Simulation summary

wurtzite GaN with Sc on 25% of the cation sites, with the dopants filling whole columns along c, stress-free, Ga36Sc12N48 cell / r2SCAN (remark: not checked against measurements) / static permittivity perpendicular to c (at fixed strain): 10.50 / static permittivity along c (at fixed strain): 12.21
wurtzite AlN with Zn on 16.7% of the cation sites and Hf on 16.7% of the cation sites, stress-free, one quasi-random Al32Zn8Hf8N48 cell / r2SCAN+rVV10 / static permittivity perpendicular to c (at fixed strain): 9.48 / static permittivity along c (at fixed strain): 12.92
wurtzite AlN with In on 33.3% of the cation sites, (0001) film at -2% biaxial strain, one quasi-random Al32In16N48 cell / PBEsol (remark: not checked against measurements) / static permittivity perpendicular to c (at fixed strain): 9.34 / static permittivity along c (at fixed strain): 10.72
wurtzite AlN co-doped with Mg (12.5% of cation sites) and Zr (12.5% of cation sites), stress-free, one quasi-random Al36Mg6Zr6N48 cell / HSE06 / static permittivity perpendicular to c (at fixed strain): 8.90 / static permittivity along c (at fixed strain): 12.81
wurtzite GaN with Zn on 8.33% of the cation sites and Zr on 8.33% of the cation sites, stress-free, one quasi-random Ga40Zn4Zr4N48 cell / LDA (remark: not checked against measurements) / static permittivity perpendicular to c (at fixed strain): 10.65 / static permittivity along c (at fixed strain): 13.29
wurtzite GaN with Sc on 50% of the cation sites, (0001) film at 0% biaxial strain, one quasi-random Ga24Sc24N48 cell / PBEsol (remark: not checked against measurements) / static permittivity perpendicular to c (at fixed strain): 11.73 / static permittivity along c (at fixed strain): 16.47
Mg-doped wurtzite ZnO with Mg on 50% of cation sites, stress-free, one quasi-random Zn24Mg24O48 cell / r2SCAN (remark: not checked against measurements) / static permittivity perpendicular to c (at fixed strain): 6.76 / static permittivity along c (at fixed strain): 7.83
wurtzite GaN co-doped with Ca (4.17% of cation sites) and Ti (4.17% of cation sites), stress-free, one quasi-random Ga44Ca2Ti2N48 cell / PBEsol (remark: not checked against measurements) / static permittivity perpendicular to c (at fixed strain): 10.65 / static permittivity along c (at fixed strain): 11.95
wurtzite AlN co-doped with Si on 8.33% of cation sites and C on 8.33% of anion sites, stress-free, one quasi-random Al44Si4C4N44 cell / r2SCAN+rVV10 / static permittivity perpendicular to c (at fixed strain): 8.08 / static permittivity along c (at fixed strain): 9.65
wurtzite GaN with Mg on 8.33% of the cation sites and Hf on 8.33% of the cation sites, (0001) film at 0% biaxial strain, one quasi-random Ga40Mg4Hf4N48 cell / r2SCAN+rVV10 (remark: not checked against measurements) / static permittivity perpendicular to c (at fixed strain): 9.87 / static permittivity along c (at fixed strain): 11.88
Dy-doped wurtzite AlN with Dy on 25% of cation sites, stress-free, one quasi-random Al36Dy12N48 cell / PBEsol / static permittivity perpendicular to c (at fixed strain): 10.29 / static permittivity along c (at fixed strain): 13.00
wurtzite GaN co-doped with Ca (16.7% of cation sites) and Ti (16.7% of cation sites), stress-free, one quasi-random Ga32Ca8Ti8N48 cell / r2SCAN (remark: not checked against measurements) / static permittivity perpendicular to c (at fixed strain): 11.76 / static permittivity along c (at fixed strain): 14.10